DFT results

Calculations on one impact of a neutral 15 eV Ar atom on GaN(0001) partially Cl-terminated, 3 Cl to every 4 top-layer Ga (incident along the normal, on a line that passes 1.42 Å from Cl 1.8 Å above the top and 0.16 Å from Ga 0.1 Å below the top, slab at 0 K) with r²SCAN+rVV10 on r²SCAN geometries (remark: not checked against measurements; one trajectory, not a mean; too near zero to tell its sign) yield a lasting energy change (of the relaxed slab and whatever left it, at rest, over the untouched slab and the free projectile) of 0.01 eV. Calculations on the reaction Sr-O + HCl → Sr-Cl + H-O of one molecule with one Sr-O bond in SrTiO3 (amorphous) (at one 2.59 Å bond picked as typical, with the attacked Sr bonded to 7 O, and the leaving O to 1 Ti and 3 Sr at angles of 89°, 97° and 110° to the bond) with PBE0-D3(BJ) on r²SCAN+rVV10 geometries (remark: the same calculation in r2SCAN+rVV10 missed its lab check on reaction energies; a learned potential made the glass; other bonds change too; the search is unsure in glasses with a metal; the molecule falls apart with no barrier; includes a lasting rearrangement of the glass) yield a reaction energy (from the free gas and the empty glass, negative if favourable) of -0.50 eV. Calculations on the titanium-hydrogen pair (Ti_Hf–H_i) in polar orthorhombic HfO2 (Pca21) (charge -3, spin 1, about C1 symmetry, nucleus: Hf with 7 O at 2.05 to 2.22 Å, 3.46 Å from the atom with the most spin) with DD-PBE0 on HSE06 geometries (remark: hardly checked against measurements for such a metal; the electron may be partly the host's own; the isotropic part lacks core polarization) yield an isotropic ¹⁷⁷Hf hyperfine coupling a of 4.82 MHz and an axial ¹⁷⁷Hf hyperfine coupling b (A∥ = a + 2b) of -0.15 MHz. Calculations on Hf on Al's site next to Sr on La's site in rhombohedral LaAlO3 (R-3c) (in its lowest form at each charge) with HSE (remark: rough, as the host's stress is far from linear; not checked against measurements) yield a pressure coefficient of the transition level's height above the valence band (+2/+1) of -7 meV/GPa and a pressure coefficient of the transition level's depth below the conduction band (+2/+1) of -2 meV/GPa. Calculations on Ir on Hf's site in HfSiO4 (I41/amd) with r²SCAN (remark: this charge state isn't settled) yield a distance from the Ir atom to its nearest neighbour, O (charge -5) of 2.08 Å and a displacement of the Ir atom from the lattice site (charge -5) of 0.76 Å. With HSE06//r²SCAN+rVV10, we obtain for the reaction O(surface) + 2 HCl(g) → 2 Cl(surface) + H2O(g) on (010)-oriented α-phase MoO3 (initially adsorbate-free) with 2 Cl substituted per O removed, at 3.1 O removed per nm² (1.29 nm² cell) (remark: not checked against measurements; a rebuilt layer, which a real surface needn't reach; the slab may be too thin) a mean reaction energy (from zero up to this coverage) of 0.03 eV and a mean reaction energy (from 1.5 per nm² up to this coverage) of -0.60 eV. Calculations on an In atom (bonded to 5 O and 1 H; to 5 O without the defect; 2.10 Å from the defect) at interstitial H (charge -1; as H on metal; nearest metals Ga at 1.8 Å, In at 2.1 Å, Ga at 2.5 Å, Zn at 2.6 Å and Ga at 2.6 Å) in amorphous In-Ga-Zn-O (In:Ga:Zn = 1:3:2) with r²SCAN (remark: such values missed their lab check, which had only other elements; a learned potential made the glass; usually not the lowest form at this charge) yield a quadrupole coupling C_Q of ¹¹⁵In of 282 MHz and a field-gradient asymmetry η of 0.60. Calculations on the gas-phase addition Mo((CH3)3CN)2Cl2 + SiH4 → MoH(SiH3NC(CH3)3)((CH3)3CN)Cl2 with r²SCAN-D4//ωB97X-D3(BJ) (remark: not checked against measurements) yield a reaction enthalpy at 298 K of -13.0 kJ/mol.